Simulation summary

DD-r2SCAN gives carbon at the oxygen position in baddeleyite (zirconia) (O site with Zr coordination number 4 and average bond distance 2.21 Å, supercell moment 0 μB for charge 0, 1 μB for charge -1, metastable atomic arrangement for charge 0) (remark: one charge is never the lowest (negative U)) an acceptor ionization energy (0/−1) of 2.63 eV and a (0/−1) level's depth below the conduction band minimum of 3.38 eV. harmonic transition-state theory on RPBE//rev-vdW-DF2 gives SiH3CH3* → CH3* + SiH3* on PF3-precovered (4.3 nm⁻²) Co/Si-terminated CoSi(100) (A = 1.17 nm²) a log10 of the rate constant of the forward reaction in s⁻¹ at 200 °C of -6.4, a log10 of the rate constant of the forward reaction in s⁻¹ at 300 °C of -3.1, a log10 of the rate constant of the forward reaction in s⁻¹ at 400 °C of -0.9, a log₁₀(k_−1/s⁻¹), reverse step, per site with θ = 1 for each reacting adsorbate, T = 300 °C of 1.4 and a log10 of the reactive sticking probability at 300 °C, assuming no blocking by the layer of -20.0. DD-PBE0 on HSE06 geometries gives the carbon–zirconium complex (C(O)–Zr(Hf)) in monoclinic hafnium oxide (space group P21/c) (charge +1, spin 1/2, on the O site with 3 Hf at a mean 2.08 Å, about C1 symmetry, nucleus: Zr with 6 O at 2.08 to 2.22 Å and 1 C at 2.14 Å, part of the defect, 2.14 Å from the atom with the most spin) (remark: the isotropic part lacks core polarization) a ⁹¹Zr anisotropic hyperfine coupling constant b (A∥ = a + 2b) of -2.28 MHz. rev-vdW-DF2 gives breakdown of CNH2 already adsorbed on Al/Ru-terminated RuAl(110) into NH2* and adsorbed C a C–N distance in the transition state, breaking bond of 2.07 Å, an absolute value of the transition-state imaginary frequency, frozen slab of 347 cm-1, a Bader charge on the adsorbate in the transition state (net) of -1.10 e and a ΔE_ZPE‡ for the forward reaction of -0.07 eV. r2SCAN on HSE06 geometries predicts that the calcium–manganese complex (Ca(Ga)–Mn(Ga)) in GaN (gallium nitride) (charge +1, spin 1, about Cs symmetry, nucleus: Ga with 4 N at 1.91 to 2.02 Å, 3.25 Å from the atom with the most spin, mean of 2 alike) has a ⁶⁹Ga quadrupole coupling constant of 30.3 MHz and a Voronoi atomic spin population ρ of 0.011 electrons. r2SCAN+rVV10 gives the reaction B-O + HCl → B-Cl + H-O of one molecule with one B-O bond in borosilicate glass with a 4:15 molar ratio of boron to silicon (model composition Si30B8O72) (for one 1.37 Å B–O bond chosen for a low-energy transition state, attacked B bonded to 3 O, leaving O bonded to 1 B and 1 Si with a bond angle of 130°) (remark: this method missed its lab check on reaction energies; the glass is a bond-switching model; the attacked bond doesn't fully break) an energy of reaction from the separated gas molecule and glass, negative when energetically favored of 0.09 eV. DFT-PBEsol gives Ti diffusion along the (11-23)[1-100] symmetric tilt grain boundary in hcp Ru (remark: the same calculation in r2SCAN missed its lab check; may depend on the cell's width) a migration activation energy Em of interstitial(cy) Ti parallel to [11-2-2] of 0.95 eV. DFT-HSE06 predicts that interstitial tantalum in cubic scandium oxide (space group Ia-3) (remark: a lower state may be missing; an unsure finite-size correction; this method missed its lab check on levels) has a free-to-bound emission linewidth at 300 K (electron capture in charge state +5) of 0.68 eV.